Calculated properties

formula & space group & case & method & remark & theoretical band gap [eV] \\
\hline
C4H6O2 & P21/c & at 1.5 GPa & r²SCAN+D3(BJ) & doubtful: the cell isn't fully relaxed & 5.36 \\